Simulation summary

## Pt2Ge3(100)/MgAl2C2(10-11)
r2SCAN+rVV10 with HSE06 band edges results
remark: this method failed a lab check: a barrier's change between two metals on one substrate
Schottky barrier to the conduction band: 1.97 eV
Schottky barrier to the valence band: 0.56 eV

## MgAg on F-terminated diamond(111)
r2SCAN with HSE06 band edges results
remark: this method failed its lab check
Schottky barrier to the conduction band: 0.19 eV
Schottky barrier to the valence band: 5.11 eV

## GeSn (6.25% Sn)–ZnSe heterointerface grown on GaAs(110)
HSE06+SOC results
remark: this method failed a lab check: barrier for electrons
conduction band offset (second layer relative to the first layer): 0.142 eV

## Ta(110) grown on HfSe2(0001)
r2SCAN+rVV10 results
remark: this method failed a lab check: work of separation
work of separation per unit area: 1.57 J/m²

## Nb3Sn(111) grown on hexagonal C(0001)
r2SCAN+rVV10 results
work of separation per unit area: 1.10 J/m²
minimum atom–atom distance between film and substrate: 2.36 Å
contact potential difference V_CPD: -0.57 eV

## Cu6Sn5(100)/ScF3(110)
r2SCAN+rVV10 with HSE06 band edges results
remark: this method failed a lab check: a barrier's change between two metals on one substrate
Schottky barrier to the conduction band: 1.97 eV
Schottky barrier to the valence band: 6.82 eV

## Hf5Te4(110)/LiNbO2(0001)
r2SCAN+rVV10 with HSE06 band edges results
remark: this method failed a lab check: a barrier's change between two metals on one substrate
Schottky barrier to the conduction band: 2.17 eV
Schottky barrier to the valence band: 0.19 eV

## V3Sb(100) grown on KAlF4(001)
r2SCAN+rVV10 results
remark: this method failed a lab check: work of separation
work of separation per unit area: 0.50 J/m²

## Si(111) grown on AgScSe2(10-10)
r2SCAN+rVV10 results
minimum atom–atom distance between film and substrate: 2.34 Å

## amorphous Nb2Ti2O9 on InGaAs2
dielectric-dependent PBE0 results
remark: a learned potential made the glass; this method failed its lab check
theoretical E_g (insulator): 5.161 eV

## SrCaSi(001) grown on CaAgAs(10-10)
r2SCAN+rVV10 results
work of separation per unit area: 1.45 J/m²
minimum atom–atom distance between film and substrate: 2.46 Å
dipole potential step across the interface: -1.18 eV

## Hf(0001)/Cu2CdGeTe4(103)
r2SCAN+rVV10 with HSE06 band edges results
remark: this method failed a lab check: a barrier's change between two metals on one substrate
Schottky barrier to the conduction band: 0.48 eV
Schottky barrier to the valence band: 0.04 eV